{"compound": "orthorhombic Ca2RuO4(001) surface", "space_group": "Pbca", "method": "DFT-r2SCAN", "ionization potential [eV]": 2.73}
{"compound": "hexagonal LuGaO3", "space_group": "P6_3cm", "method": "DFT-r2SCAN", "net magnetic moment [μB per atom]": 0.00}
{"compound": "triclinic Ti4Nb3Mo2(22-1) surface", "space_group": "P-1", "method": "DFT-PBEsol", "work function [eV]": 4.54}
{"compound": "cubic U3Pt3Sb4", "space_group": "I-43d", "method": "DFT-r2SCAN", "surface energy of the lowest termination of the easiest face [J/m²]": 0.97, "work function of the lowest termination of the easiest face [eV]": 4.21}
{"compound": "tetragonal Ag2MgSnS4", "space_group": "I-42m", "method": "the study of doping limits (r2SCAN, against HSE06's band edges)", "n-type doping limit below the conduction-band bottom [eV]": 0.423, "p-type doping limit above the valence-band top [eV]": 0.32}
{"compound": "triclinic Gd12Al20O47S", "space_group": "P1", "method": "DFT-r2SCAN", "volume [Å³ per atom]": 11.3}
{"compound": "YPtCu", "space_group": "Cmcm", "method": "r2SCAN+rVV10", "formation energy [eV per atom]": -0.84}
{"compound": "rhombohedral Ba3W2O9", "space_group": "R-3c", "system": "neutral point defect v_O, at the O-rich extreme", "method": "DFT-r2SCAN", "formation energy [eV]": 4.56}
{"compound": "hexagonal Zr2Fe3Si(11-20) surface", "space_group": "P6_3/mmc", "method": "DFT-r2SCAN", "surface energy [J/m²]": 2.35}
{"compound": "monoclinic Cu2CdSnSe2S2", "space_group": "C2", "method": "DFT-HSE06", "calculated least direct gap [eV]": 0.88, "calculated band gap with spin-orbit coupling [eV]": 0.85}
{"compound": "CuZn2GaTe4", "space_group": "I-42m", "system": "(110) surface", "method": "r2SCAN+rVV10", "surface energy [J/m²]": 0.47}
{"compound": "orthorhombic LiNi2O4(110) surface", "space_group": "Imma", "method": "r2SCAN+U+rVV10", "ionization potential [eV]": 6.40}
{"compound": "CsCl-type RhAl(110) surface", "method": "DFT-r2SCAN", "adsorption energy of H by r2SCAN [eV]": -0.51, "adsorption energy of S by r2SCAN [eV]": -1.607, "adsorption energy of H less that of S by r2SCAN [eV]": 1.09}
{"compound": "monoclinic TlAsO2(010) surface", "space_group": "Cc", "method": "r2SCAN+rVV10", "remark": "a learned potential puts a cut that couldn't be used 0.06 J/m² lower", "semilocal electron affinity [eV]": 2.94, "semilocal ionisation energy [eV]": 5.54}
{"compound": "orthorhombic MgHf3N", "space_group": "Cmcm", "method": "DFT-r2SCAN", "surface energy of the lowest termination of the easiest face at the N-rich limit [J/m²]": 1.19, "work function of the lowest termination of the easiest face at the N-rich limit [eV]": 3.33}
{"compound": "orthorhombic Sc3Ru4Al", "space_group": "Pmmm", "method": "DFT-r2SCAN", "net magnetic moment [μB per atom]": 0.00}